Calculated properties

| Crystal | Case | Theory | Remark | Result |
|---|---|---|---|---|
| Hf(NMe2)4 adsorbed on fluorinated MgO(111), with 13.1 bridging F per nm² | coverage 1.09 per nm², intact | ωB97M-V//r²SCAN+rVV10 | not checked against measurements; a dense layer's value rather than a lone molecule's | E_ad (negative values indicate attraction to the surface) -0.67 eV |
| AsH3 adsorbed on bare TiN(111), ending in Ti | coverage 1.08 per nm², intact | vdW-DF2 | the same calculation in r2SCAN+rVV10 missed its lab check; at best metastable, as a reacted form is lower in r2SCAN+rVV10 | E_ad (negative values indicate attraction to the surface) -0.64 eV |
| SiMe3(NHSiMe3) adsorbed on bare rutile SnO2(110) | coverage 0.78 per nm², intact | RPBE-D3//r²SCAN+rVV10 | not checked against measurements; depends on the slab's thickness; at best metastable, as a reacted form is lower in r2SCAN+rVV10 | E_ad (negative values indicate attraction to the surface) -1.59 eV |
| CoCp(CO)2 adsorbed on Si0.5Ge0.5(100), with OH on each dimer's Si and H on its Ge, on alternate sides of the row | coverage 0.82 per nm², intact | ωB97M-V//r²SCAN+rVV10 | not checked against measurements; one random arrangement of the alloy | E_ad (negative values indicate attraction to the surface) -0.69 eV |
| Ru(dmbd)(CO)3 adsorbed on Al-terminated RuAl(100) precovered with 22.3 Ru per nm² | 1.61 nm² cell, dmbd: 2,3-dimethylbutadiene | rev-vdW-DF2 | this method missed its lab check on clean surfaces; an adsorbed state may be short-lived; it may split as it lands; the search may have missed a lower arrangement of the layer | adsorption energy, with more negative values meaning stronger binding -5.43 eV |
| Hf(NMe2)4 adsorbed on β-Si3N4(10-10) with 4.5 NH2 and 4.5 NH per nm² | coverage 0.76 per nm², intact | ωB97M-V//r²SCAN+rVV10 | not checked against measurements | E_ad (negative values indicate attraction to the surface) -1.37 eV |
| AlClI2 on Al/Co-terminated CoAl(110) with 6.6 preadsorbed Cl atoms/nm² | 0.91 nm² cell | r²SCAN+rVV10//rev-vdW-DF2 | the same calculation in rev-vdW-DF2 missed its lab check on clean surfaces; the energy of spin polarization is rev-vdW-DF2's; the layer rearranges into a higher form than its reference, and a lower one may exist; the slab's lower magnetic state isn't used | adsorption energy, with more negative values meaning stronger binding -1.03 eV |
| O2 adsorbed on Ru(0001) with a precoverage of 2.9 CH2CHCH2 nm⁻² | 1.02 nm² cell | optB88-vdW//rev-vdW-DF2 | the same calculation in rev-vdW-DF2 missed its lab check on clean surfaces; an adsorbed state may be short-lived | adsorption energy, with more negative values meaning stronger binding -2.45 eV |
| BH3 adsorbate on Rh(111) with a preadsorbed Me-amd density of 2.5 nm⁻² | 1.57 nm² cell, Me-amd: N,N'-dimethylacetamidinate | optB88-vdW//rev-vdW-DF2 | the same calculation in rev-vdW-DF2 missed its lab check on clean surfaces | adsorption energy, with more negative values meaning stronger binding -2.46 eV |
| SiH2I2 on Si-terminated tetragonal WSi2(112) with 12.9 preadsorbed O atoms per nm² | 1.24 nm² cell | r²SCAN+rVV10//rev-vdW-DF2 | the same calculation in rev-vdW-DF2 missed its lab check on clean surfaces; the surface itself rearranges; it may split as it lands; may include a further rebuilding of the surface | adsorption energy, with more negative values meaning stronger binding -0.86 eV |
| RuCp2 adsorbed on Si(100)-(2×1), with one Br on each dimer atom | coverage 0.85 per nm², intact | ωB97M-V//r²SCAN+rVV10 | not checked against measurements | E_ad (negative values indicate attraction to the surface) -0.69 eV |
| CH3C(CH2)CH3 adsorbed on Al-terminated θ-CuAl2(001) precovered with 2.7 (Cp) per nm² | 1.83 nm² cell | r²SCAN+rVV10//rev-vdW-DF2 | the same calculation in rev-vdW-DF2 missed its lab check on clean surfaces | adsorption energy, with more negative values meaning stronger binding -0.60 eV |
| pyridine adsorbed on fluorinated α-Al2O3(0001), with 5.1 terminal F and 5.1 bridging F per nm² | coverage 0.73 per nm², intact | rev-vdW-DF2//r²SCAN+rVV10 | not checked against measurements; a bond of the surface opens | E_ad (negative values indicate attraction to the surface) -1.72 eV |
| SiHCl3 on an unpassivated rutile TiO2(110) surface | coverage 0.87 per nm², intact | RPBE-D3//r²SCAN+rVV10 | not checked against measurements; depends on the slab's thickness; at best metastable, as a reacted form is lower in r2SCAN+rVV10 | E_ad (negative values indicate attraction to the surface) -0.66 eV |
| MoOCl3 adsorbed on H-precovered Mo(110) with 10.7 H atoms per nm² | 1.12 nm² cell | RPBE//rev-vdW-DF2 | the same calculation in rev-vdW-DF2 missed its lab check on clean surfaces; it may split as it lands | adsorption energy, with more negative values meaning stronger binding -2.03 eV |
| CoCp2 adsorbed on Co/Si-terminated CoSi(100) precovered with 6.4 Cl per nm² | 1.56 nm² cell | optB88-vdW//rev-vdW-DF2 | the same calculation in rev-vdW-DF2 missed its lab check on clean surfaces; includes a transfer of charge that depends on the cell, and is probably overstated | adsorption energy, with more negative values meaning stronger binding -2.36 eV |
| SiH3(NMe2) adsorbed on AlN(10-10), with one NH2 on each top Al and one H on each top N | coverage 1.08 per nm², intact | HSE06-D3//r²SCAN+rVV10 | not checked against measurements | E_ad (negative values indicate attraction to the surface) -0.52 eV |
| acetic acid adsorbed on α-cristobalite SiO2(101) with 4.9 OCH3 per nm² | coverage 0.61 per nm², intact | HSE06-D3//r²SCAN+rVV10 | not checked against measurements; distant slab atoms move, so it may depend on the cell's size | E_ad (negative values indicate attraction to the surface) -0.53 eV |
| H2 adsorbed on Ir(111) with a precoverage of 7.8 NH nm⁻² | 1.03 nm² cell | optB88-vdW//rev-vdW-DF2 | the same calculation in rev-vdW-DF2 missed its lab check on clean surfaces; the layer rearranges into a lower form than its reference | adsorption energy, with more negative values meaning stronger binding -0.13 eV; adsorption energy relative to that on the clean surface (positive = destabilized) -0.07 eV |
| c-C(CH2CH3)CH2CH2CH2CH on CoSi2(110) with mixed Co/Si termination | - | r²SCAN+rVV10//rev-vdW-DF2 | the same calculation in rev-vdW-DF2 missed its lab check | adsorption energy, with more negative values meaning stronger binding -1.36 eV; formation energy relative to CH4(g) and H2(g) 5.29 eV |
| HBr adsorbate on a Si/Ti-terminated (131) slab of C54-type TiSi2 (bulk axes a < b < c) | - | rev-vdW-DF2 | this method missed its lab check; some starts fell apart, so it may be short-lived | adsorption energy, with more negative values meaning stronger binding -0.68 eV |
| NiCp(NO) adsorbed on Al/Ni-terminated NiAl(110) precovered with 4.3 C2H5 per nm² | 0.94 nm² cell | RPBE//rev-vdW-DF2 | the same calculation in rev-vdW-DF2 missed its lab check on clean surfaces; the layer rearranges into a higher form than its reference, and a lower one may exist | adsorption energy, with more negative values meaning stronger binding 1.03 eV; adsorption energy relative to that on the clean surface (positive = destabilized) 1.60 eV |
| W(NtBu)2(NMe2)2 adsorbed on bare bixbyite Y2O3(111) | coverage 0.52 per nm², intact | r²SCAN+rVV10 | not checked against measurements | E_ad (negative values indicate attraction to the surface) -2.76 eV |
| SiF3CH3 on Pt(111) | - | r²SCAN+rVV10//rev-vdW-DF2 | the same calculation in rev-vdW-DF2 missed its lab check | adsorption energy, with more negative values meaning stronger binding -0.44 eV; E_f (vs. CH4(g), SiH4(g), HF(g), H2(g)) -4.56 eV |
| benzene adsorbed on bare monoclinic HfO2(-111) | coverage 0.76 per nm², intact | ωB97M-V//r²SCAN+rVV10 | - | E_ad (negative values indicate attraction to the surface) -1.02 eV |
| aniline adsorbed on Ge(111), with one Cl on each top Ge atom | coverage 0.80 per nm², intact | ωB97M-V//r²SCAN+rVV10 | not checked against measurements | E_ad (negative values indicate attraction to the surface) -0.40 eV |
| CF2 on the (001) face of fluorinated monoclinic ZrO2 with 7.5 bridging F/nm² | coverage 0.93 per nm², intact | HSE06-D3//r²SCAN+rVV10 | not checked against measurements | E_ad (negative values indicate attraction to the surface) -1.28 eV |
| Al(C2H5)Cl2 adsorbate on D0₂₃-type ZrAl3(110), Al termination | - | rev-vdW-DF2 | this method missed its lab check | adsorption energy, with more negative values meaning stronger binding -2.01 eV; formation energy w.r.t. Al(s) + CH4(g) + HCl(g) + H2(g) -2.76 eV |
| SiH2(NEt2)2 adsorbed on 4H-SiC(0001), with one H on each top Si atom | coverage 0.64 per nm², intact | r²SCAN+rVV10 | not checked against measurements | E_ad (negative values indicate attraction to the surface) -0.50 eV |
| c-CH2CH2CH2CH2CH2 on Ti5Si3(0001) with mixed Si/Ti termination | - | optB88-vdW//rev-vdW-DF2 | the same calculation in rev-vdW-DF2 missed its lab check; the program warned about an electronic state | adsorption energy, with more negative values meaning stronger binding -0.63 eV; formation energy relative to CH4(g) and H2(g) 2.85 eV |
| iPrOH adsorbed on bare wurtzite ZnO(10-10) | coverage 0.75 per nm², intact | ωB97M-V//r²SCAN+rVV10 | - | E_ad (negative values indicate attraction to the surface) -1.60 eV |
| SiBr4 adsorbed on bare cubic TaN(100), distorted | coverage 0.65 per nm², intact | rev-vdW-DF2 | the same calculation in r2SCAN+rVV10 missed its lab check; partly dissociated, with a bond stretched by over 18%; the thin slab distorts; the surface is metastable, as it has a lower form; at best metastable, as a reacted form is lower in r2SCAN+rVV10 | E_ad (negative values indicate attraction to the surface) -4.27 eV |